First-principles data

Task: estimate the r2SCAN-D4//ωB97X-D3(BJ) result for the gas-phase ion-pair formation e⁻ + InH(NMe2)2 → InH(NMe2)⁻ + NMe2⁺ (rearranged) + e⁻ (remark: not checked against measurements).
Answer: 0 K thermochemical threshold energy 6.58 eV

Q: What does CCSD(T)//ωB97X-D3(BJ) give for the gas-phase ion-pair formation e⁻ + NbF4Cl → NbF4⁺ + Cl⁻ + e⁻ (remark: not checked against measurements)?
A: The 0 K thermochemical threshold energy is 8.29 eV.

Task: estimate the CCSD(T)//ωB97X-D3(BJ) result for the gas-phase dissociative ionization e⁻ + NbF4(NCO) → NbF4 + NCO⁺ + 2 e⁻ (remark: not checked against measurements).
Answer: 0 K thermochemical threshold energy 15.55 eV

Q: What does CCSD(T)//ωB97X-D3(BJ) give for the gas-phase dissociative ionization e⁻ + ScCl3(OMe2) → ScCl3⁺ + Me2O + 2 e⁻ (remark: not checked against measurements)?
A: The 0 K thermochemical threshold energy is 12.72 eV.

Q: What does CCSD(T)//ωB97X-D3(BJ) give for the gas-phase ion-pair formation e⁻ + Si(OMe)2(OiPr) → Si(OMe)2⁺ + OiPr⁻ + e⁻ (remark: not checked against measurements)?
A: The 0 K thermochemical threshold energy is 9.70 eV.

Q: What does CCSD(T)//ωB97X-D3(BJ) give for the electron-induced heterolysis SnCl3(NCO) → SnCl3⁺ + NCO⁻ in the gas phase (remark: not checked against measurements)?
A: The 0 K thermochemical threshold energy is 8.67 eV.

Task: estimate the r2SCAN-D4//ωB97X-D3(BJ) result for the gas-phase ion-pair formation e⁻ + MnCp(CO)(NCMe) → MnCp(NCMe)⁻ + CO⁺ + e⁻ (NCMe: acetonitrile) (remark: not checked against measurements; a ground state's spin is unsure).
Answer: 0 K thermochemical threshold energy 14.56 eV

Task: estimate the ωB97M-V//ωB97X-D3(BJ) result for the gas-phase dissociative electron attachment e⁻ + S(NMe2)2 → S(NMe2) + NMe2⁻ (remark: not checked against measurements).
Answer: 0 K thermochemical threshold energy 1.60 eV

Task: estimate the B2GP-PLYP-D3(BJ)//ωB97X-D3(BJ) result for the gas-phase dissociative ionization e⁻ + Co(vtms)(CO)(NO) → Co(vtms)(CO)⁺ + NO + 2 e⁻ (vtms: vinyltrimethylsilane) (remark: not checked against measurements).
Answer: 0 K thermochemical threshold energy 7.58 eV

Task: estimate the ωB97M-V//ωB97X-D3(BJ) result for the gas-phase dissociative electron attachment e⁻ + VCp(OH) → VCp⁻ + OH (remark: not checked against measurements; a ground state's spin is unsure).
Answer: 0 K thermochemical threshold energy 5.10 eV

Q: What does B2GP-PLYP-D3(BJ)//ωB97X-D3(BJ) give for ion-pair production in the gas phase (e + Cr(CO)4(N2) → N2⁺ + Cr(CO)4⁻ + e) (remark: not checked against measurements; spin-contaminated)?
A: The 0 K thermochemical threshold energy is 14.88 eV.

Q: What does ωB97M-V//ωB97X-D3(BJ) give for the gas-phase ion-pair formation e⁻ + Ti(NMe2)2 → Ti(NMe2)⁻ + NMe2⁺ (rearranged) + e⁻ (remark: not checked against measurements)?
A: The 0 K thermochemical threshold energy is 8.44 eV.